alpha-SnO (P4/nmm), -2.25% biaxial strain in the (001) plane, other dimensions held
functional: r²SCAN+rVV10
DOS within ~0.2 eV of E_F: 0.067 states/eV per atom
energy difference ΔE with respect to the unstrained lattice: 11.92 meV per atom
mean biaxial stress (tension positive): -4.901 GPa

SnIn2NiO6 (P-6m2)
functional: LAK
DOS within ~0.2 eV of E_F: 0.142 states/eV per atom

ZrHfC2 (P4/mmm)
functional: DFT (PBE)
DOS within ~0.2 eV of E_F: 0.137 states/eV per atom

ZnCdGe (P-6m2), at a pressure of 8 GPa
functional: DFT-LDA
DOS within ~0.2 eV of E_F: 0.349 states/eV per atom